Computed values

r²SCAN+rVV10 predicts that UAt4 (space group C2/m, No. 12) has a first-neighbor distance r(U–At) of 2.99 angstrom.